C2H4O2SSe in No. 7, -3% axial strain along [010] at fixed cross-section by HSE06+D3 => electron effective mass 1.09 m₀
CsRb3P2Br10 in No. 25 by DFT-r2SCAN (remark: doubtful) => electron effective mass 0.66 m₀
SrCa3O12 in C2 by mBJ (remark: doubtful) => electron effective mass 1.87 m₀
Sr2CaB2Se6 in No. 12, with the lattice vectors of Ba2CaB2Se6 by N12 => electron effective mass 0.97 m₀
NaCaSb in No. 216 by DFT-HSE06 => electron effective mass 0.49 m₀
SrCdSCl2 in No. 10 by DFT-HSE06 => electron effective mass 0.27 m₀
Mg4ZnSeTe4 in Cm, +2.25% biaxial strain in the (001) plane, other dimensions held by DFT (LDA) => electron effective mass 0.14 m₀
K4HClBr2 in P2/m by DFT-PBEsol (remark: doubtful) => electron effective mass 0.83 m₀
scheelite-type zirconium germanate by DFT-r2SCAN => electron effective mass 1.00 m₀
Ge2H12B2N2 in No. 14 by DFT-HSE06 => electron effective mass 0.73 m₀
IrTe6Br3 in No. 167, +1.5% axial strain along [0001] at fixed cross-section by r2SCAN+rVV10 => electron effective mass 0.36 m₀
CdCN2 in P63/mmc by DFT-r2SCAN (remark: doubtful) => electron effective mass 0.61 m₀
K2AlH5 in No. 123 by AK13 => electron effective mass 0.81 m₀
aluminum nitride in No. 225, -0.75% uniaxial strain parallel to [001] by TASK => electron effective mass 0.33 m₀
Au2HgSiSSe3 in No. 8 by DFT-PBEsol (remark: doubtful: it relaxed to a cell whose proportions differ from the given one's by over 8%) => electron effective mass 0.36 m₀
NaLiWO4 in I-4 by DFT-HSE06 => electron effective mass 0.83 m₀